Calculated properties

Within BEEF-vdW, BaGa4O7 (Pmn21) is found to have a formation energy per atom of -2.12 eV per atom.

tetragonal Hf₂FePtSb₂ (No. 122) was studied in DFT-HSE06, where its formation energy per atom equals -0.68 eV per atom.

Within DFT (LDA), neutral V_Te (6-fold site) in monoclinic Bi₂Sb₂S₃Te₃ (No. 12) (30-site supercell, all Δμ = 0 relative to the elemental phases) (remark: doubtful: it includes the strain energy of another functional's geometry) is found to have a formation energy E_f of 1.83 eV.

Within r²SCAN+SOC, Ca_Rh in cubic TiRh₃ (No. 221) (1 out of 24) is found to have a density of electronic states g(E) within roughly 0.4 eV on either side of the Fermi level of 0.828 states/eV per atom.